Calculated properties

Within LAK on r²SCAN geometries, an O atom (bonded to 1 Ga and 3 Zn at 1.88 to 2.14 Å) in low-density non-crystalline InGaZnO4 (mass density 5.24 g/cm³) (defect-free, melt-quenched sample 8) (remark: such values missed their lab check; a learned potential made the glass) is found to have a ¹⁷O QCC (C_Q) of 1.90 MHz.